Simulation summary

With HSE, we obtain for a pair made of a B-on-Si substitution and a N-on-O substitution (BSi–NO) in quartz (silica) (space group P3221) (charge 0, spin 1, about C1 symmetry, nucleus: O with 1 B at 1.43 Å and 1 Si at 1.61 Å, 2.34 Å from the atom with the most spin) (remark: the ground state is unsure; HSE06, which gave the structure, may spread the hole too far) a p-projected spin magnetization within the atom's PAW sphere of 0.090 electrons. With HSE, we obtain for a pair made of a Ge-on-Al substitution and an O vacancy (GeAl–VO) in sapphire (aluminum oxide) (charge -2, spin 1/2, about C1 symmetry, nucleus: O with 4 Al at 1.84 to 2.19 Å, 3.3 Å from the atom with the most spin) a p-projected spin magnetization within the atom's PAW sphere of 0.020 electrons. With HSE, we obtain for N on O's site next to interstitial F in monoclinic HfO2 (space group P21/c) (charge -1, spin 1/2, on the O site with 3 Hf at a mean 2.08 Å, about C1 symmetry, nucleus: O with 3 Hf at 2.04 to 2.09 Å, 2.44 Å from the atom with the most spin) (remark: this charge is never the stable one) a p-projected spin magnetization within the atom's PAW sphere of 0.057 electrons. Calculations on a Pt-on-Si substitution (PtSi) in β-silicon nitride (space group P63/m) (charge +1, spin 1/2, about Cs symmetry, nucleus: N with 3 Si at 1.71 to 1.73 Å, 4.39 Å from the atom with the most spin) with HSE yield a p-projected spin magnetization within the atom's PAW sphere of 0.019 electrons.